Calculated properties

Calculations on trigonal Ru<sub>6</sub>NbTa<sub>2</sub>Ti<sub>3</sub> [#164] with optB88-vdW yield a density of states N(E) averaged over approximately E<sub>F</sub> ± 0.4 eV of 1.123 states/eV per atom.

With DFT-r2SCAN, we obtain for tetragonal Hg<sub>2</sub>Cd<sub>3</sub>S<sub>4</sub>Se [#119] an average electron effective mass of 0.07 m_0.

Calculations on a neutral Ge-on-Ir antisite (6-fold site) in Ti4Ir7Ge6 [Im-3m] (34-atom cell) with DFT (LDA) yield a density of states N(E) averaged over approximately E<sub>F</sub> ± 0.4 eV of 0.799 states/eV per atom.

Calculations on a neutral Hf antisite on the Zr site (Hf<sub>Zr</sub>) in trigonal ZrHf<sub>2</sub>S<sub>4</sub>Te<sub>2</sub> [#156] (36-atom cell, from the pure elements) with optB88-vdW (remark: doubtful: it includes the strain energy of another functional's geometry) yield an E<sub>form</sub> of -0.01 eV.

With r²SCAN+rVV10, we obtain for O incorporated on the P sublattice (O<sub>P</sub>) in tetragonal In<sub>3</sub>NP<sub>2</sub> [#119] (1 in 10) a substitution energy E<sub>sub</sub> of -1.78 eV.

Calculations on a (001)-oriented surface of tetragonal Mo<sub>5</sub>Ta<sub>2</sub> [#139] (11.1 Å film) with EAM (force field) yield a surface energy per unit area of 2.33 J/m².

Calculations on the neutral Cu interstitial (Cu<sub>i</sub>) in orthorhombic Ge<sub>5</sub>Si<sub>2</sub>C [#35] (32-atom cell, from the pure elements) with DFT-r2SCAN yield an E<sub>form</sub> of 1.38 eV.

With DFT-r2SCAN, we obtain for a neutral Ca-site vacancy (V<sub>Ca</sub>) in tetragonal In<sub>8</sub>AgCa<sub>2</sub> [#123] (33-atom cell, from the pure elements) an E<sub>form</sub> of 1.80 eV.

With DFT-r2SCAN, we obtain for Pb substituting for Sb (site 2 of 2) in Ba3Sb2O [Pbam] (1 in 16) a lattice parameter along the a axis of 12.61 angstrom, a lattice parameter b of 12.90 angstrom, a cell parameter along the c axis of 5.081 angstrom, a mean distance between the dopant and the closest atom of 2.908 angstrom and a volume change per atom of 0.544 %.

Experimentally, undoped MgTe (zincblende, F-43m) has a band gap of 3.4 eV (direct, low temperature). With DFT-HSE06, we obtain for Re incorporated on the Mg sublattice (Re<sub>Mg</sub>) in B8 magnesium telluride (1 in 18) (remark: doubtful) a calculated largest gap near E<sub>F</sub> of 0.790 eV.

Calculations on a neutral Rh vacancy (11-fold site) in Rh3Ga4 [R-3m] (28-atom cell, Rh-rich) with DFT-r2SCAN yield an E<sub>form</sub> of 1.44 eV.

With SevenNet-0 (machine-learned potential), we obtain for a (010)-oriented surface of monoclinic AuPdCa<sub>2</sub> [#11] (8.9 Å film) a surface energy per unit area of 0.61 J/m².

Calculations on a (010)-oriented surface of monoclinic Cr<sub>2</sub>FeSe<sub>4</sub> [#12] (7.2 Å film) with HSE12 yield a largest single-site spin moment (m<sub>max</sub>) of 3.583 Bohr magnetons.

With DFT-HSE06, we obtain for Si incorporated on the Ga sublattice (Si<sub>Ga</sub>) in monoclinic GaLa [#15] (1 in 14) (remark: doubtful: it includes the strain energy of another functional's geometry) a substitution energy E<sub>sub</sub> of -0.40 eV.

Calculations on a (110)-oriented surface of cubic InCuAuHf [#216] (9.2 Å film) with WC (remark: doubtful: it includes the strain energy of another functional's geometry) yield a surface energy per unit area of 1.39 J/m².

With HISS, we obtain for a (110)-oriented surface of tetragonal CoIrMo<sub>2</sub> [#123] (7.6 Å film) a work function Φ of 4.60 eV.

With PET-OMat-S (machine-learned potential), we obtain for Ca4CdHg3Ge4 [I-42m] a bulk elastic modulus of 47 GPa.

Calculations on P incorporated on the As sublattice (P<sub>As</sub>) in cubic ScBa<sub>2</sub>AsO<sub>6</sub> [#225] (1 in 4) with DFT-r2SCAN yield a substitution energy E<sub>sub</sub> of -1.58 eV.

Calculations on Cu incorporated on the Mg sublattice (Cu<sub>Mg</sub>) (site 2 of 2) in monoclinic HgMgS<sub>2</sub> [#8] (1 in 8) with GAM yield a net spin magnetic moment per cell of 0.999 Bohr magnetons and a largest single-site spin moment (m<sub>max</sub>) of 0.312 Bohr magnetons.

With SOGGA, we obtain for triclinic ZnLi<sub>2</sub>SiSeSTe<sub>2</sub> [#1] a harmonic mean of the directional hole effective masses of 0.834 m_0, an ω<sub>max</sub>(Γ) of the simulation cell of 482.2 cm⁻¹ and a ΔH<sub>mix</sub> relative to Li<sub>2</sub>ZnSiSe<sub>2</sub>Te<sub>2</sub> (C2) and Li<sub>2</sub>ZnSiS<sub>2</sub>Te<sub>2</sub> (C2) of 1.322 meV atom⁻¹.

With DFT-r2SCAN, we obtain for a neutral O-site vacancy (V<sub>O</sub>) (next to 1 Al, 1 Ga and 2 Mg) in monoclinic AlGa<sub>3</sub>Mg<sub>2</sub>O<sub>8</sub> [#12] (28-atom cell) an average outward movement of the atoms coordinating the defect site of -0.013 angstrom and a maximum atomic displacement in the host lattice of 0.264 angstrom.

With mBEEF, we obtain for Rh incorporated on the Bi sublattice (Rh<sub>Bi</sub>) in rhombohedral bismuth ferrite [#161] (1 in 8) a net spin magnetic moment per cell of 0.000 Bohr magnetons and a largest single-site spin moment (m<sub>max</sub>) of 3.980 Bohr magnetons.

With rSCAN, we obtain for a neutral Nb-site vacancy (V<sub>Nb</sub>) in Nb<sub>2</sub>CP MAX phase (32-atom cell, from the pure elements) (remark: doubtful: it includes the strain energy of another functional's geometry) an E<sub>form</sub> of 3.86 eV.

When YGe2 (phase not stated) is measured, the band gap is 0 eV (a metal, no gap). Calculations on YGe2 [Fddd] with HISS yield a calculated energy band gap of 0.00 eV.